Simulation summary

Crystal, Symmetry, System, Method, Remark, Net spin moment of the cell [μB], Largest spin moment on one atom [μB], "Largest orbital moment on one atom, in size [μB]"
HfZr3S4Se4, "P3, No. 143", "Sb replacing S (next to 1 Hf and 2 Zr), 1 of 12 replaced", PBEsol+SOC, doubtful, 0.445, 0.064, 0.011